DFT results

Crystal & Space group & System & Theory & Remark & Vacuum work function [eV] \\
\hline
CrTiHfN$_{3}$(11$\bar{2}$0) surface & P3m1 & 4.6 Å film & DFT-r2SCAN & not the ground state; doubtful & 3.8 \\
La$_{6}$ZnBi$_{2}$(10$\bar{1}$0) surface & P$\bar{6}$2m & 22.4 Å film & DFT (LDA) & - & 3.0 \\
ZrTa$_{2}$C(100) surface & Cmmm & 9.6 Å film & DFT-r2SCAN & - & 4.5 \\
TaMn2Ge & Fm-3m & (110) surface, 4.2 Å film & DFT-PBEsol & - & 4.4 \\
Ru$_{2}$O$_{5}$(100) surface & C2/m & 7.7 Å film & r²SCAN+SOC & - & 5.7 \\
Hf$_{3}$FeRh$_{2}$(101) surface & P4/mmm & 11.9 Å film & DFT-r2SCAN & doubtful & 3.7 \\
Sc$_{2}$Rh$_{6}$B(111) surface & Fm$\bar{3}$m & 4.6 Å film & DFT-HSE06 & - & 4.6 \\
FeNi$_{2}$(110) surface & I4/mmm & 8.7 Å film & WC & - & 4.5 \\
Ti2Rh3 & I4/mmm & (001) surface, 7.5 Å film & HSE12 & - & 4.1 \\
BaMgAuZn(11$\bar{2}$0) surface & R3m & 4.7 Å film & r²SCAN+SOC & - & 2.5 \\
TiV$_{2}$Mo(110) surface & Fm$\bar{3}$m & 6.5 Å film & DFT (LDA) & - & 4.4 \\
Pd8Au2Te & C2/m & (110) surface, 3.9 Å film & DFT-HSE06 & - & 4.9 \\